{"compound": "first intermediate on the reaction profile for Ga-P bond breaking in water with HBr as the etchant (GaP represented by the GaCl₂(H₂O)-PH₂ cluster)", "system": "3 further explicit waters, etchant at 1 mol/L, its parts already together, a path on which the metal first binds the new group; at this point: with the bond whole and no new group other than water on the metal", "method": "ωB97M-V/SMD//B3LYP-D4", "Ga(central)–P(leaving) Wiberg index": 0.59}